Calculated properties

LDA (VWN) gives TaNi2Si2 in No. 139 a N(E) within ~0.2 eV of EF of 0.495 states/eV per atom. r2SCAN gives NbZr4Zn3 in No. 123 a N(E) within ~0.2 eV of EF of 0.732 states/eV per atom. HSE03+SOC predicts that ZrTiPd2Cu2In2 in No. 115 has a N(E) within ~0.2 eV of EF of 0.359 states/eV per atom. vdW-DF-C09 gives orthorhombic PtSi in No. 62 (+2% uniaxial strain along [001]) a N(E) within ~0.2 eV of EF of 0.257 states/eV per atom, an elastic strain energy of 3.631 meV atom⁻¹ and a tension-positive uniaxial stress of 3.641 GPa. WC gives Ti3Au in No. 123 (on the lattice of Ti3Cu) a N(E) within ~0.2 eV of EF of 0.914 states/eV per atom and a mean carrier speed at the Fermi energy of 2.187 10⁵ m/s. LAK gives WMo2Pt in No. 40 a N(E) within ~0.2 eV of EF of 0.911 states/eV per atom. PBEsol predicts that Ti6Cd2Cu in No. 69 (+1.5% uniaxial strain along [010]) has a N(E) within ~0.2 eV of EF of 0.848 states/eV per atom, an elastic strain energy of 0.396 meV atom⁻¹ and a tension-positive uniaxial stress of 0.507 GPa. r2SCAN gives MgYPdAg in F-43m a N(E) within ~0.2 eV of EF of 0.622 states/eV per atom, a mean carrier speed at the Fermi energy of 6.222 10⁵ m/s, an intraband plasma frequency ωp (isotropic average) of 6.109 eV and a direction-averaged ρλ of 9.403 10⁻¹⁶ Ω m². optB88-vdW predicts that Y3PtNi2 in No. 123 has a N(E) within ~0.2 eV of EF of 0.653 states/eV per atom. r2SCAN gives TaTi3C2N2 in No. 156 (on the lattice of TaMo3C2N2) a N(E) within ~0.2 eV of EF of 0.492 states/eV per atom. r2SCAN predicts that Rh3CuAl4 in No. 123 has a N(E) within ~0.2 eV of EF of 0.213 states/eV per atom. r2SCAN predicts that TaNbMo2P4 in No. 25 has a N(E) within ~0.2 eV of EF of 0.412 states/eV per atom.